Calculations on the band of the Si-O stretch of OH bonded to Hf and Si (mixed with the motion of the slab's own bonds; one mode per cell) at the reacting site after the step O-H* + Hf(OMe)4 → O-Hf(OMe)3* + MeOH on α-cristobalite SiO₂(101) surface with 4.9 single silanol groups per nm² (simulation cell of 1.6 nm²) with DFT (PBEsol) (remark: not checked against measurements; the product may have lower forms) yield an IR intensity per cell with the field normal to the surface of 48 km/mol.

With DFT (PBEsol), we obtain for the band of the symmetric Si-H stretch of SiH3 bonded to Si (one mode per cell) at the reacting site after the step Si2H6(g) → SiH3* + SiH3* (at the two atoms of one dimer (bare Si and bare Ge)) on otherwise H-covered Si(001)-2×1 (2.4 nm² cell) (remark: not checked against measurements; the product may have lower forms; rough, from few k-points) an IR band intensity per simulation cell (sum over both field directions parallel to the surface) of 28 km/mol.

With DFT (PBEsol), we obtain for the band of the antisymmetric N-H stretch of weakly hydrogen-bonded NH2 bonded to Si (4 modes per cell) at the reacting site before the step N-H* + Hf(MeCp)2Me(OMe) → N-Hf(MeCp)2(OMe)* + CH4 on β-Si₃N₄(0001) surface terminated with 6.0 NH₂ and 6.0 NH per nm² (simulation cell of 1.5 nm²) (remark: not checked against measurements) an IR intensity per cell with the field normal to the surface of 30 km/mol.

Calculations on the band of the Al-O stretch of OH bonded to two Al (mixed with the motion of the slab's own bonds; 3 modes per cell) at the reacting site after the step O-H* + HfCl4 → O-HfCl3* + HCl on hydroxylated α-Al₂O₃(0001) with a bridging OH density of 15.3 nm⁻² (simulation cell of 1.4 nm²) with DFT (PBEsol) (remark: not checked against measurements; the product may have lower forms; less sure, as it couples to atoms that were held; rough, from few k-points) yield an IR band intensity per simulation cell (sum over both field directions parallel to the surface) of 540 km/mol.